Simulation summary

UPtGa (P$\bar{6}$2m)
functional: DFT-r2SCAN
density of states within about 0.4 eV of the Fermi energy: 0.976 states/eV per atom
spin polarization near the Fermi level: 54.05 %
largest on-site spin moment: 2.313 Bohr magnetons

WP (P-6m2)
functional: r2SCAN-L
density of states within about 0.4 eV of the Fermi energy: 0.406 states/eV per atom

Zr$_3$NbN$_4$ (R$\bar{3}$m), substitutional Ta impurity at the Nb site, 1/4 substitution
functional: r2SCAN+SOC
density of states within about 0.4 eV of the Fermi energy: 0.352 states/eV per atom

YCo$_9$Si$_2$ (I4$_1$/amd), substitutional Mn impurity at the Co site (12-fold site), 1/18 substitution
functional: DFT-r2SCAN
density of states within about 0.4 eV of the Fermi energy: 0.893 states/eV per atom
spin polarization near the Fermi level: -52.78 %
total spin moment m$_s$ of the cell: 24.37 Bohr magnetons
largest on-site spin moment: 3.153 Bohr magnetons

La$_2$MoO$_5$ (I4/m), substitutional Nb impurity at the Mo site, 1/4 substitution
functional: DFT-PBEsol
remark: doubtful: the cell isn't fully relaxed
density of states within about 0.4 eV of the Fermi energy: 0.262 states/eV per atom
spin polarization near the Fermi level: -15.97 %
total spin moment m$_s$ of the cell: 1.019 Bohr magnetons
largest on-site spin moment: 0.226 Bohr magnetons

Mg$_2$La$_3$In (C2/m)
functional: DFT (LDA)
density of states within about 0.4 eV of the Fermi energy: 1.019 states/eV per atom

WGeSi (Fmm2)
functional: DFT-r2SCAN
density of states within about 0.4 eV of the Fermi energy: 0.163 states/eV per atom

Zr$_5$GeSb$_3$ (P6$_3$/mcm), substitutional Bi impurity at the Sb site, 1/12 substitution
functional: DFT-HSE06
density of states within about 0.4 eV of the Fermi energy: 0.387 states/eV per atom

TaNb$_{14}$Rh (P4/mmm), neutral missing Nb atom (site 2 of 5), cell size N$_{atoms}$ = 32
functional: DFT-r2SCAN
density of states within about 0.4 eV of the Fermi energy: 0.997 states/eV per atom

Pb$_4$Si$_4$Ge$_5$C$_3$ (Imm2)
functional: vdW-DF2
remark: doubtful: it relaxed to a cell whose proportions differ from the given one's by over 8%
density of states within about 0.4 eV of the Fermi energy: 0.435 states/eV per atom

Y$_6$In$_2$N (Fm$\bar{3}$m), substitutional Tl impurity at the In site, 1/8 substitution
functional: r2SCAN+SOC
remark: doubtful
density of states within about 0.4 eV of the Fermi energy: 0.745 states/eV per atom

Mg$_7$TiH$_{16}$ (Fm$\bar{3}$m)
functional: DFT-HSE06
density of states within about 0.4 eV of the Fermi energy: 0.029 states/eV per atom
largest on-site spin moment: 0.975 Bohr magnetons

CrIr$_3$ (Pmmn)
functional: HSE03
density of states within about 0.4 eV of the Fermi energy: 0.729 states/eV per atom

Mg$_5$Rh$_6$Cu (Immm)
functional: WC
density of states within about 0.4 eV of the Fermi energy: 0.904 states/eV per atom

ordered Ta$_{0.8}$Nb$_{0.2}$W (P4/mmm), substitutional Sn impurity at the Nb site, 1/4 substitution
functional: DFT-PBEsol
density of states within about 0.4 eV of the Fermi energy: 0.730 states/eV per atom

Zr$_{10}$Ga$_3$Bi$_3$ (P$\bar{6}$2m)
functional: vdW-DF
density of states within about 0.4 eV of the Fermi energy: 0.665 states/eV per atom